| crystal | space group | system | method | remark | result |
|---|---|---|---|---|---|
| reconstructed C54 TiSi2(001) slab with 15.3 N per nm² adsorbed | - | reaction N(g) → N(surface), cell area 1.57 nm² | r2SCAN+rVV10 | not checked against measurements; a rebuilt layer, which a real surface needn't reach | average reaction energy from zero to this coverage -6.52 eV |
| amorphous In-Ga oxide (In:Ga = 2:1) | - | O atom (bonded to 3 In and 1 Ga; 3.15 Å from the defect) at an O vacancy (charge +2; the missing O was bonded to 2 In and 2 Ga; nearest metals In at 2.1 Å, Ga at 2.2 Å, In at 2.2 Å, Ga at 2.5 Å and Ga at 3.7 Å) | HSE06 on r2SCAN geometries | such values missed their lab check; a learned potential made the glass | nuclear quadrupole coupling constant C_Q of ¹⁷O 2.06 MHz |
| 4H-SiC | P63mc | Be on Si's site next to interstitial F, 4H polytype, charge 0, spin 1/2, on the hexagonal site of Si, about Cs symmetry, nucleus: C with 4 Si at 1.88 to 1.89 Å, 2.84 Å from the atom with the most spin | r2SCAN on HSE06 geometries | in a test radical the isotropic part was over 25% off the all-electron value | ¹³C Fermi contact term a 25.9 MHz; anisotropic ¹³C HFC A_aniso (A∥ = A_iso + 2A_aniso) 6.27 MHz |
| initially clean Si(100)-p(2×2) buckled-dimer surface with F at a coverage of 13.5 × 10¹⁴ cm⁻² | - | one impact of a neutral 50 eV Ar atom, incident at 55° from the normal, on a line that passes 1.98 Å from F 1.0 Å above the top and 0.81 Å from F 0.9 Å above the top, slab at 0 K, at the moment of the greatest force on the projectile | r2SCAN molecular dynamics | one trajectory, not a mean | total force on the impinging particle 38.4 eV/Å; distance between the projectile and the nearest F atom 1.46 angstrom; projectile kinetic energy Ek 29.79 eV |
| AuAl2 | Fm-3m | free-standing 3.12 nm thick (111) film, 27 atomic layers, both faces Al-terminated and cut 0.87 Å above the next Au layer, 300 K, current along [1-21] | PBEsol on rescaled r2SCAN geometries | not checked against measurements | ballistic conductance divided by width (Gb/W) 25.3 G₀/nm; ballistic conductance per unit area 0.629 ×10¹⁵ S/m²; ballistic G/A as a fraction of the bulk value 0.843; σ/σ_bulk (same constant τ) 0.637 |
| slab of Pca2_1 Hf0.5Zr0.5O2(111) in contact on both sides with the (111) surface of short-circuited rhodium electrodes | - | 6 cation planes thick, ordered alloy, fcc Rh strained to fit the film, abrupt single-domain model, polarization counted from cubic fluorite, with 1/2 O removed and 1/2 N added for each outermost cation at its top interface, polarized toward the top interface, at the interface that the polarization points toward | r2SCAN+rVV10 | not checked against measurements | largest outward offset of the film's O from its terminal cation layer 0.46 angstrom |
| α-cristobalite SiO2(101) with 4.9 single silanols per nm² | - | band of the C-C stretch of CH3 bonded to C (mixed with the antisymmetric N-C stretch of CH2 bonded to C and N; the highest in wavenumber of 3 such; one mode per cell) at the reacting site after the step O-H* + SiMe3(NEt2) → O-SiMe2(NEt2)* + CH4, 1.6 nm² cell | rev-vdW-DF2 | the product may have lower forms | mean internuclear distance r of the bonds taking part in the stretch 1.527 angstrom |
| amorphous Ga-Zn mixed oxide with a molar Ga-to-Zn ratio of 1:2 | - | Zn atom (bonded to 4 O at 1.96 to 2.00 Å), pristine structure from quench run 6 | r2SCAN | such values missed their lab check; a learned potential made the glass | ⁶⁷Zn NQCC (C_Q) -10.8 MHz; quadrupolar asymmetry parameter ηQ 0.35 |
| monoclinic HfO2 | P2_1/c, No. 14 | nearest-neighbor H_i–S_O pair, charge 0, spin 1/2, on the O site with 3 Hf at a mean 2.08 Å, about C1 symmetry, nucleus: Hf with 1 H at 1.98 Å, 6 O at 2.05 to 2.39 Å and 1 S at 2.39 Å, 1.98 Å from the atom with the most spin | HSE06 | this charge is never the stable one; the isotropic part lacks core polarization | ¹⁷⁷Hf principal hyperfine coupling constant (smallest in magnitude) -2.07 MHz; ¹⁷⁷Hf A-tensor eigenvalue of intermediate magnitude -22.5 MHz; principal component of A(¹⁷⁷Hf) with the largest absolute value -29.5 MHz |
| defect complex of an oxygen vacancy and an added sulfur atom near the a-Al2O3/a-SiO2 heterointerface | - | 0.6 Å from interface 1 on the amorphous Al2O3 side | HISS | one site in one model; a metastable level in HSE06; the same calculation in HSE06 missed its lab check | thermodynamic transition level ε(+1/0) relative to the valence band maximum of amorphous Al2O3 1.81 eV |
| bare GaN(10-10) | - | Cl atom (bonded to Ga of the surface) of reacted SiCl4 (split into Cl3Si (on Ga and N) and Cl (on Ga)), coverage 1.01 per nm² | PBEsol ΔSCF on r2SCAN+rVV10 geometries | not checked against measurements; other products may be lower | Cl 2p3/2 XPS chemical shift referenced to the Cl atom bonded to Si in the free SiCl4 molecule -3.29 eV |
| reaction Ru(CH2CHCHCH2)(PhEt)* + O* → Ru(CH2CHCCH2)(PhEt)* + OH* on Ru(10-15) precovered with 5.9 O per nm² | - | 1.69 nm² cell, PhEt: ethylbenzene | optB88-vdW//rev-vdW-DF2 | the same calculation in rev-vdW-DF2 missed its lab check on clean surfaces' barriers; the layer rearranges into a higher form than its reference, and a lower one may exist; the search may have missed a lower arrangement of the layer | Ea relative to separately adsorbed reactants 1.84 eV |
| NiAl | Pm-3m, No. 221 | randomly distributed substitutional Rh on Ni sites, concentration 6% on the nickel sublattice, 2.8 per 100 sites overall | PBEsol | - | Fermi-level DOS per atom 0.42 states/(eV atom) |
| bixbyite In2O3 | Ia-3, No. 206 | vanadium on the In site, charge 0, spin 1, on the In site with 6 O at a mean 2.19 Å, about C2 symmetry, nucleus: In with 6 O at 2.12 to 2.25 Å, 3.82 Å from the atom with the most spin, mean of 2 alike | DD-PBE0 on HSE06 geometries | rough, as it's sensitive to the k-mesh; the isotropic part lacks core polarization | ¹¹⁵In isotropic hyperfine constant 3.25 MHz; anisotropic ¹¹⁵In hyperfine interaction constant b (A∥ = a + 2b) 0.35 MHz |
| In-Ga-Zn oxide (amorphous, 1:3:2 metal atomic ratio) | - | O atom (bonded to 3 Ga; 2.18 Å from the defect) at interstitial H (charge -1; as a hydroxyl; nearest metals Ga at 2.4 Å, Zn at 2.4 Å, In at 2.7 Å, Ga at 3.0 Å and Ga at 3.0 Å) | HSE06 on r2SCAN geometries | such values missed their lab check; a learned potential made the glass; metals trap two of the electrons, and in HSE06 such forms are almost never as stable as charge +1 | nuclear quadrupole coupling constant C_Q of ¹⁷O 5.23 MHz |
| intermediate of the gas-phase ligand exchange ScCp2Cl + Zn(C2H5)2 → Sc(C2H5)Cp2 + Zn(C2H5)Cl | - | on the singlet surface but off the reaction path, with the old bonds as well as the new | ωB97M-V//ωB97X-D3(BJ) | not checked against measurements | enthalpy change from the free reactants at 298 K -74.8 kJ mol⁻¹ |
| an O vacancy near the interface of amorphous Al2O3 on monolayer WSe2 | - | 2.1 Å into the amorphous Al2O3 from interface 1, at a site bonded to 3 Al | HSE06+D3(BJ) | one site in one model; this method missed its lab check | isotropic HFCC (27Al) of the atom with the largest spin population, charge state +1 883.2 MHz |
| gas-phase dissociative ionization e⁻ + MoO2(NH2)(iPr-amd) → MoO2(iPr-amd)⁺ + NH2 + 2 e⁻ | - | iPr-amd: N,N'-diisopropylacetamidinato | PBE0-D3(BJ)//ωB97X-D3(BJ) | not checked against measurements | thermodynamic threshold energy at 0 K 9.74 eV |
| Al(N(CH3)2)(CH3) adsorbed on Al-terminated D0₂₃-ZrAl3(110) | - | - | optB88-vdW//rev-vdW-DF2 | the same calculation in rev-vdW-DF2 missed its lab check | formation energy ΔEf with respect to solid aluminum and gaseous CH4, NH3 and H2 0.31 eV |
| V_Al near the SiO2/Al0.25Ga0.75N interface on the polar faces of Al0.25Ga0.75N | - | 3.1 Å from interface 1 toward the Al0.25Ga0.75N bulk, metal-polar (0001) Al0.25Ga0.75N/SiO2 boundary, bonds to 4 N | HISS | one site in one model; not converged with the cell's size; the same calculation in HSE06 missed its lab check | -1/-2 trap level above the Al0.25Ga0.75N valence band edge 2.40 eV |
| amorphous In-Zn mixed oxide with a molar In-to-Zn ratio of 1:5 | - | O atom (bonded to 2 In and 2 Zn; 2.95 Å from the defect) at interstitial H (charge -1; as a hydroxyl; nearest metals Zn at 2.5 Å, Zn at 2.5 Å, Zn at 2.6 Å, Zn at 2.7 Å and In at 2.9 Å) | LAK on r2SCAN geometries | such values missed their lab check; a learned potential made the glass; it may ionize in a larger cell; metals trap two of the electrons, and in HSE06 such forms are almost never as stable as charge +1; includes a lasting rearrangement of the glass | nuclear quadrupole coupling constant C_Q of ¹⁷O -2.57 MHz |
| gaseous VCpF⁻ | - | quintet, anion of: (cyclopentadienyl)fluorovanadium | ωB97X-D3(BJ) | a ground state's spin is unsure; the ion is at best metastable | shortest V–C bond length (central atom to ligand) 2.340 angstrom; maximum centre-to-ligand V–C distance 2.363 angstrom; vanadium–fluorine distance 1.896 angstrom; Cnt–V–F angle (Cnt = cyclopentadienyl centroid) 136 deg |
| cubic BAs | - | Ag_i center, Δμi = 0 for all elements, relative to the elemental phases | rev-vdW-DF2 with HSE06 band edges | a lower state may be missing; not checked against measurements | energy of defect formation with the Fermi level at the gap centre 6.36 eV; favored charge state for the Fermi level at the gap center 1 e |
| O-site N near the a-Al2O3/a-InGa3Zn2O8 interface | - | layer: amorphous Al2O3, distance from interface 1: 5.2 Å, bonded atoms: 4 Al | r2SCAN | one site in one model; includes a wider rearrangement of the stack; not converged with the cell's size; the same calculation in HSE06 missed its lab check | thermodynamic transition level ε(+3/+1) relative to the valence band maximum of amorphous InGa3Zn2O8 0.71 eV |
| bare Mo(110) surface | - | reaction CoCp2 → Co(C5H5)* + C5H5* (dissociative adsorption), surface supercell of 1.12 nm² | r2SCAN+rVV10 | not checked against measurements | reaction energy from separated reactants to product -5.03 eV |
| In-Ga-Zn oxide (amorphous, 10:1:1 metal atomic ratio) | - | O atom (bonded to 3 In; 2.36 Å from the defect) at interstitial H (charge -1; as a hydroxyl; nearest metals In at 2.7 Å, In at 2.8 Å, Zn at 2.9 Å, In at 3.2 Å and In at 3.3 Å) | r2SCAN | such values missed their lab check; a learned potential made the glass; it may ionize in a larger cell; metals trap two of the electrons, and in HSE06 such forms are almost never as stable as charge +1 | nuclear quadrupole coupling constant C_Q of ¹⁷O 4.04 MHz; quadrupolar asymmetry parameter ηQ 0.86 |
| In-Ga-Zn oxide (amorphous, 2:1:3 metal atomic ratio) | - | O atom (bonded to 2 In and 1 Ga; 2.73 Å from the defect) at an O vacancy (charge +2; the missing O was bonded to 3 In and 1 Ga; nearest metals In at 2.2 Å, In at 2.3 Å, In at 2.5 Å, Ga at 2.6 Å and Ga at 3.1 Å) | r2SCAN | not checked against measurements; a learned potential made the glass; without the cell's charged background, about 0.2 eV higher per unit of positive charge; with the core hole its sign may differ | ΔEB(O 1s, initial state) with respect to the pristine-film O average -0.16 eV; initial-state O 1s core-level shift (CLS) from the same atom's binding energy in the pristine structure 0.06 eV |
| gaseous TaCl4(O2CH) | - | name: tetrachloro(formato)tantalum | binary-encounter-Bethe (BEB) theory on G0W0 levels//ωB97X-D3(BJ) | not checked against measurements | 100 eV total electron ionisation (EI) cross-section 21.7 Å²; 200 eV total electron ionisation (EI) cross-section 17.3 Å²; 500 eV total electron ionisation (EI) cross-section 10.2 Å²; 1000 eV total electron ionisation (EI) cross-section 6.20 Å² |
| PtClF5···SiH2ClF product complex formed by gas-phase ligand exchange between PtF6 and SiH2Cl2 | - | spin multiplicity 3 | PBE0-D3(BJ)//ωB97X-D3(BJ) | not checked against measurements; strong spin-orbit coupling is left out | enthalpy change from the free reactants at 298 K -165.9 kJ mol⁻¹ |
| Ru(EtCp)2 adsorbed on bare In0.5Ga0.5As(110) | - | associative (non-dissociative) adsorption at 0.51 nm⁻² | HSE06-D3//r2SCAN+rVV10 | the same calculation in r2SCAN+rVV10 missed its lab check; the alloy is an ordered stand-in | adsorption energy, negative when adsorption is favourable -1.22 eV |
| normal Al-O bond near the interface of a-Al2O3 on a MoS2 monolayer | - | 2.1 Å into the amorphous Al2O3 from interface 1, total charge 0, reaction: among the atoms of Al-O + HF, a step that breaks Al-O, Al-O, Al-O and O-H and forms Al-O, Al-O and O-H | HSE06+D3(BJ) + transition-state theory with a kT/h prefactor | one path at one site in one model; a more direct path may be much lower; may include a change elsewhere in the stack; not checked against measurements | log10 kf (kf in s⁻¹, ZPE-corrected) at 125 °C 7.3; log10 kf (kf in s⁻¹, ZPE-corrected) at 400 °C 9.8; zero-point-corrected log10 of the reverse reaction rate in s⁻¹ at 125 °C 2.8; zero-point-corrected log10 of the reverse reaction rate in s⁻¹ at 400 °C 7.2 |
| hydroxylated wurtzite ZnO (10-10) with terminal OH, bridging OH and H2O densities of 3.0, 3.0 and 3.0 nm⁻² respectively | - | reaction O-H* + Hf(NMe2)4 → O-Hf(NMe2)3* + HNMe2 (first ligand exchange), surface supercell of 1.34 nm² | rev-vdW-DF2//r2SCAN+rVV10 | not checked against measurements; includes a rearrangement after desorption | energy cost of desorbing the gaseous product from the surface -0.01 eV |